Calculated properties

## BaCaYSbO6 [F-43m]
r2SCAN results
Ba 5p electron count per atom (filled states): 5.9
barycentre of the filled part of the Ba 5p band referenced to the valence band edge Ev: -10.52 eV
Y 4d electron count per atom (filled states): 1.4
barycentre of the filled part of the Y 4d band referenced to the valence band edge Ev: -2.58 eV
Sb 5s electron count per atom (filled states): 0.6
barycentre of the filled part of the Sb 5s band referenced to the valence band edge Ev: -7.23 eV

## YFe2B2 [I4/mmm]
r2SCAN results
mean atoms-in-molecules (AIM) basin volume for Y: 13.5 Å^3
mean atoms-in-molecules (AIM) basin volume for Fe: 11.0 Å^3
mean atoms-in-molecules (AIM) basin volume for B: 12.0 Å^3

## BaCaGa4O8 [Imm2]
r2SCAN results
me* along c: 0.35 mₑ
electron effective mass along b: 0.37 mₑ
me* along a: 0.42 mₑ

## MgZnW2N4 [P-3m1]
r2SCAN shifted to the HSE06 gap results
RI (long-wavelength limit): 3.14
ε∞: 9.89
n at 589 nm: 3.43
long-wavelength birefringence: 0.525
birefringence at 589 nm: 0.747
direct absorption onset at α = 1 μm⁻¹: 2.70 eV

## Zr3CuS [Cmcm]
r2SCAN results
V/N: 19.2 Å³/atom

## Ni2Pt5Cu2 [C2/m]
r2SCAN results
plasma frequency: 4.14 eV
vF,rms: 2.95 ×10⁵ m/s
ρ·λ: 10.5 ×10⁻¹⁶ Ω m²
lowest free-carrier plasma energy: 3.81 eV
max. plasma freq.: 4.70 eV
product of resistivity and electron mean free path along the most favourable axis: 8.83 ×10⁻¹⁶ Ω m²

## Y3MgO [Pm-3m]
r2SCAN results
remark: metallic, and in good metals electrons carry most of the heat
electronic contribution to the thermal conductivity at room temperature (Wiedemann–Franz law): 25 W/(m K)
B/G ratio: 1.41
longitudinal speed of sound: 5.65 km s⁻¹
transverse acoustic velocity: 3.41 km s⁻¹
Debye velocity: 3.77 km s⁻¹
Debye temperature θD: 397 K
theoretical minimum κL: 0.87 W/(m K)

## C12H11ClO [Cc]
r2SCAN+rVV10 results
mean Bader charge on carbon atoms: 0.07 e
mean Bader charge on hydrogen atoms: 0.05 e
mean Bader charge on oxygen atoms: -1.20 e
mean Bader charge on chlorine atoms: -0.26 e